Calculated properties

| compound | symmetry | functional | result |
|---|---|---|---|
| monoclinic Li$_2$MnAsO$_7$C | P2$_1$/m, No. 11 | r2SCAN+U | As 4p PDOS per atom integrated over occupied states 1.2; centroid of the occupied As 4p PDOS (E$_{VBM}$ = 0) -5.86 eV; O 2p PDOS per atom integrated over occupied states 4.9; centroid of the occupied O 2p PDOS (E$_{VBM}$ = 0) -3.64 eV |
| Y6ON5 | C2/m | r2SCAN | Y 4d PDOS per atom integrated over occupied states 1.5; Y 4d-band center vs. E$_F$ (occupied states) -3.69 eV; O 2p PDOS per atom integrated over occupied states 4.9; O 2p-band center vs. E$_F$ (occupied states) -5.71 eV; N 2p PDOS per atom integrated over occupied states 4.2; N 2p-band center vs. E$_F$ (occupied states) -3.50 eV |
| tetragonal Au$_8$Sb | I4/mmm, No. 139 | r2SCAN | Au 5d PDOS per atom integrated over occupied states 9.8; Au 5d-band center vs. E$_F$ (occupied states) -4.34 eV; Sb 5s PDOS per atom integrated over occupied states 1.9; Sb 5s-band center vs. E$_F$ (occupied states) -9.34 eV; Sb 5p PDOS per atom integrated over occupied states 3.5; Sb 5p-band center vs. E$_F$ (occupied states) -4.29 eV |
| Tl2ReF6 | P-3m1 | r2SCAN | Tl 6s PDOS per atom integrated over occupied states 1.9; centroid of the occupied Tl 6s PDOS (E$_{VBM}$ = 0) -3.59 eV; Tl 6p PDOS per atom integrated over occupied states 0.4; centroid of the occupied Tl 6p PDOS (E$_{VBM}$ = 0) -5.38 eV; Re 5d PDOS per atom integrated over occupied states 4.4; centroid of the occupied Re 5d PDOS (E$_{VBM}$ = 0) -3.41 eV |
| monoclinic PuAc$_2$Tl$_3$S$_6$ | C2/m, No. 12 | r2SCAN+rVV10 | Pu 6d PDOS per atom integrated over occupied states 2.0; Pu 5f PDOS per atom integrated over occupied states 5.3; centroid of the occupied Pu 5f PDOS (E$_{VBM}$ = 0) -0.58 eV; S 3p PDOS per atom integrated over occupied states 4.6; centroid of the occupied S 3p PDOS (E$_{VBM}$ = 0) -2.60 eV |
| tetragonal Cu$_6$KP$_2$ | P4/mmm, No. 123 | r2SCAN | K 3p PDOS per atom integrated over occupied states 6.0; K 3p-band center vs. E$_F$ (occupied states) -14.47 eV; Cu 3d PDOS per atom integrated over occupied states 9.8; Cu 3d-band center vs. E$_F$ (occupied states) -3.13 eV; P 3p PDOS per atom integrated over occupied states 4.2; P 3p-band center vs. E$_F$ (occupied states) -3.44 eV |
| trigonal CdMgEuAs$_2$ | P3m1, No. 156 | r2SCAN | Eu 5d PDOS per atom integrated over occupied states 1.6; Eu 4f PDOS per atom integrated over occupied states 6.9; Eu 4f-band center vs. E$_F$ (occupied states) -0.38 eV; Cd 4d PDOS per atom integrated over occupied states 10; Cd 4d-band center vs. E$_F$ (occupied states) -9.91 eV; As 4s PDOS per atom integrated over occupied states 1.6 |
| orthorhombic NbTaO$_5$ | Pnma, No. 62 | r2SCAN | Ta 5d PDOS per atom integrated over occupied states 2.4; centroid of the occupied Ta 5d PDOS (E$_{VBM}$ = 0) -3.10 eV; Nb 4d PDOS per atom integrated over occupied states 2.4; centroid of the occupied Nb 4d PDOS (E$_{VBM}$ = 0) -3.63 eV; O 2p PDOS per atom integrated over occupied states 4.8; centroid of the occupied O 2p PDOS (E$_{VBM}$ = 0) -2.15 eV |
| monoclinic USrTl$_2$S$_4$ | P2/m, No. 10 | r2SCAN+rVV10 | Tl 6s PDOS per atom integrated over occupied states 1.9; centroid of the occupied Tl 6s PDOS (E$_{VBM}$ = 0) -4.99 eV; Tl 6p PDOS per atom integrated over occupied states 0.9; U 6d PDOS per atom integrated over occupied states 2.3; U 5f PDOS per atom integrated over occupied states 2.9; centroid of the occupied U 5f PDOS (E$_{VBM}$ = 0) -0.94 eV |
| orthorhombic SiSeS | Ima2, No. 46 | r2SCAN+rVV10 | Si 3p PDOS per atom integrated over occupied states 2.2; Se 4p PDOS per atom integrated over occupied states 4.4; centroid of the occupied Se 4p PDOS (E$_{VBM}$ = 0) -2.28 eV; S 3p PDOS per atom integrated over occupied states 4.5; centroid of the occupied S 3p PDOS (E$_{VBM}$ = 0) -2.87 eV |
| tetragonal OsRuLa$_2$P$_2$O$_2$ | P$\bar{4}$m2, No. 115 | r2SCAN | Os 5d PDOS per atom integrated over occupied states 7.2; Os 5d-band center vs. E$_F$ (occupied states) -2.92 eV; P 3p PDOS per atom integrated over occupied states 3.4; P 3p-band center vs. E$_F$ (occupied states) -4.33 eV; O 2p PDOS per atom integrated over occupied states 4.6; O 2p-band center vs. E$_F$ (occupied states) -3.81 eV |
| orthorhombic PtPd$_2$Nb | Pmmn, No. 59 | r2SCAN | Nb 4d PDOS per atom integrated over occupied states 4.0; Nb 4d-band center vs. E$_F$ (occupied states) -3.12 eV; Pd 4d PDOS per atom integrated over occupied states 9.2; Pd 4d-band center vs. E$_F$ (occupied states) -3.36 eV; Pt 5d PDOS per atom integrated over occupied states 8.9; Pt 5d-band center vs. E$_F$ (occupied states) -3.79 eV |
| monoclinic Mn$_2$MgO$_4$ | Cm, No. 8 | r2SCAN+U | Mn 3d PDOS per atom integrated over occupied states 4.9; centroid of the occupied Mn 3d PDOS (E$_{VBM}$ = 0) -4.04 eV; O 2p PDOS per atom integrated over occupied states 5.2; centroid of the occupied O 2p PDOS (E$_{VBM}$ = 0) -4.08 eV |
| tetragonal Pd$_5$YSi | P4/mmm, No. 123 | r2SCAN | Y 4d PDOS per atom integrated over occupied states 2.0; Y 4d-band center vs. E$_F$ (occupied states) -2.90 eV; Pd 4d PDOS per atom integrated over occupied states 9.3; Pd 4d-band center vs. E$_F$ (occupied states) -3.18 eV; Si 3p PDOS per atom integrated over occupied states 2.7; Si 3p-band center vs. E$_F$ (occupied states) -4.28 eV |
| BaGa(BO3)F2 | P63/m | r2SCAN | B 2p PDOS per atom integrated over occupied states 1.0; centroid of the occupied B 2p PDOS (E$_{VBM}$ = 0) -3.65 eV; O 2p PDOS per atom integrated over occupied states 5.0; centroid of the occupied O 2p PDOS (E$_{VBM}$ = 0) -2.08 eV; F 2p PDOS per atom integrated over occupied states 5.7; centroid of the occupied F 2p PDOS (E$_{VBM}$ = 0) -2.34 eV |
| triclinic AuPb$_2$I$_7$ | P$\bar{1}$, No. 2 | r2SCAN+rVV10 | Pb 6s PDOS per atom integrated over occupied states 2.0; centroid of the occupied Pb 6s PDOS (E$_{VBM}$ = 0) -7.05 eV; Pb 6p PDOS per atom integrated over occupied states 1.6; Au 5d PDOS per atom integrated over occupied states 9.4; centroid of the occupied Au 5d PDOS (E$_{VBM}$ = 0) -4.03 eV; I 5p PDOS per atom integrated over occupied states 5.2 |
| monoclinic K$_2$RbCs$_3$H$_6$ | C2/m, No. 12 | r2SCAN+rVV10 | Cs 5p PDOS per atom integrated over occupied states 6.0; centroid of the occupied Cs 5p PDOS (E$_{VBM}$ = 0) -8.42 eV; Rb 4p PDOS per atom integrated over occupied states 6.0; centroid of the occupied Rb 4p PDOS (E$_{VBM}$ = 0) -10.57 eV; K 3p PDOS per atom integrated over occupied states 6.0; centroid of the occupied K 3p PDOS (E$_{VBM}$ = 0) -13.27 eV |
| monoclinic Bi$_3$O$_{14}$P$_3$ | C2, No. 5 | r2SCAN | Bi 6s PDOS per atom integrated over occupied states 1.9; centroid of the occupied Bi 6s PDOS (E$_{VBM}$ = 0) -7.80 eV; Bi 6p PDOS per atom integrated over occupied states 1.2; centroid of the occupied Bi 6p PDOS (E$_{VBM}$ = 0) -4.36 eV; P 3p PDOS per atom integrated over occupied states 1.0; centroid of the occupied P 3p PDOS (E$_{VBM}$ = 0) -5.01 eV |
| tetragonal InAuAg$_2$ | I4/mmm, No. 139 | r2SCAN | Ag 4d PDOS per atom integrated over occupied states 9.8; Ag 4d-band center vs. E$_F$ (occupied states) -5.01 eV; Au 5d PDOS per atom integrated over occupied states 9.7; Au 5d-band center vs. E$_F$ (occupied states) -4.81 eV; In 5s PDOS per atom integrated over occupied states 1.4; In 5s-band center vs. E$_F$ (occupied states) -5.97 eV |
| orthorhombic Ru$_3$CoHf$_4$ | Pmmm, No. 47 | r2SCAN | Hf 5d PDOS per atom integrated over occupied states 2.9; Hf 5d-band center vs. E$_F$ (occupied states) -2.83 eV; Co 3d PDOS per atom integrated over occupied states 7.8; Co 3d-band center vs. E$_F$ (occupied states) -2.35 eV; Ru 4d PDOS per atom integrated over occupied states 7.4; Ru 4d-band center vs. E$_F$ (occupied states) -2.79 eV |
| HgCd3O4 | Pmn21 | r2SCAN | Hg 5d PDOS per atom integrated over occupied states 9.9; Hg 5d-band center vs. E$_F$ (occupied states) -5.11 eV; Cd 4d PDOS per atom integrated over occupied states 9.9; Cd 4d-band center vs. E$_F$ (occupied states) -6.67 eV; O 2p PDOS per atom integrated over occupied states 5.3; O 2p-band center vs. E$_F$ (occupied states) -2.20 eV |
| tetragonal BiSnIn$_2$ | P4mm, No. 99 | r2SCAN+rVV10 | In 5s PDOS per atom integrated over occupied states 1.4; In 5s-band center vs. E$_F$ (occupied states) -4.45 eV; In 5p PDOS per atom integrated over occupied states 1.7; In 5p-band center vs. E$_F$ (occupied states) -3.83 eV; Sn 5s PDOS per atom integrated over occupied states 1.7; Sn 5s-band center vs. E$_F$ (occupied states) -6.47 eV |
| trigonal La$_2$Au$_4$GeBi | P$\bar{3}$m1, No. 164 | r2SCAN | La 5d PDOS per atom integrated over occupied states 2.1; La 5d-band center vs. E$_F$ (occupied states) -2.74 eV; La 4f PDOS per atom integrated over occupied states 0.2; La 4f-band center vs. E$_F$ (occupied states) -2.44 eV; Au 5d PDOS per atom integrated over occupied states 9.6; Au 5d-band center vs. E$_F$ (occupied states) -4.58 eV |
| triclinic C$_{26}$H$_{32}$N$_4$NiO$_4$P$_2$S$_4$ | P$\bar{1}$, No. 2 | r2SCAN+rVV10 | S 3p PDOS per atom integrated over occupied states 4.6; centroid of the occupied S 3p PDOS (E$_{VBM}$ = 0) -2.26 eV |
| FeCo5Ir6 | P2/m | r2SCAN | Fe 3d PDOS per atom integrated over occupied states 6.5; Fe 3d-band center vs. E$_F$ (occupied states) -3.52 eV; Co 3d PDOS per atom integrated over occupied states 7.6; Co 3d-band center vs. E$_F$ (occupied states) -2.97 eV; Ir 5d PDOS per atom integrated over occupied states 8.0; Ir 5d-band center vs. E$_F$ (occupied states) -3.48 eV |
| GdBiBr6 | C2 | r2SCAN+rVV10 | Gd 5d PDOS per atom integrated over occupied states 1.7; Gd 4f PDOS per atom integrated over occupied states 7.1; centroid of the occupied Gd 4f PDOS (E$_{VBM}$ = 0) -3.90 eV; Bi 6s PDOS per atom integrated over occupied states 2.0; centroid of the occupied Bi 6s PDOS (E$_{VBM}$ = 0) -9.20 eV; Bi 6p PDOS per atom integrated over occupied states 2.0 |
| monoclinic Sn$_4$Cu$_2$La$_3$ | C2/m, No. 12 | r2SCAN | Sn 5s PDOS per atom integrated over occupied states 1.4; Sn 5s-band center vs. E$_F$ (occupied states) -7.53 eV; Sn 5p PDOS per atom integrated over occupied states 2.9; Sn 5p-band center vs. E$_F$ (occupied states) -2.38 eV |
| orthorhombic Au$_4$Pt$_3$Sr$_2$ | Fmmm, No. 69 | r2SCAN | Pt 5d PDOS per atom integrated over occupied states 9.2; Pt 5d-band center vs. E$_F$ (occupied states) -2.83 eV; Au 5d PDOS per atom integrated over occupied states 9.8; Au 5d-band center vs. E$_F$ (occupied states) -4.18 eV |
| tetragonal InRh$_5$Sc$_2$B$_2$ | P4/mbm, No. 127 | r2SCAN | In 5p PDOS per atom integrated over occupied states 2.3; In 5p-band center vs. E$_F$ (occupied states) -3.39 eV; B 2p PDOS per atom integrated over occupied states 2.4; B 2p-band center vs. E$_F$ (occupied states) -4.35 eV |
| rhombohedral In$_2$Zn$_2$LaCa$_2$ | R$\bar{3}$m, No. 166 | r2SCAN | In 5s PDOS per atom integrated over occupied states 1.4; In 5s-band center vs. E$_F$ (occupied states) -5.79 eV; In 5p PDOS per atom integrated over occupied states 3.4; In 5p-band center vs. E$_F$ (occupied states) -1.77 eV |
| tetragonal Pd$_8$Mg$_2$P | P4/mmm, No. 123 | r2SCAN | Pd 4d PDOS per atom integrated over occupied states 9.4; Pd 4d-band center vs. E$_F$ (occupied states) -2.72 eV; P 3p PDOS per atom integrated over occupied states 3.4; P 3p-band center vs. E$_F$ (occupied states) -5.31 eV |
| trigonal PtPdBa$_2$O$_6$ | P$\bar{3}$m1, No. 164 | r2SCAN | Ba 5p PDOS per atom integrated over occupied states 5.9; centroid of the occupied Ba 5p PDOS (E$_{VBM}$ = 0) -11.73 eV; Pd 4d PDOS per atom integrated over occupied states 7.9; centroid of the occupied Pd 4d PDOS (E$_{VBM}$ = 0) -4.12 eV; Pt 5d PDOS per atom integrated over occupied states 7.7; centroid of the occupied Pt 5d PDOS (E$_{VBM}$ = 0) -3.82 eV |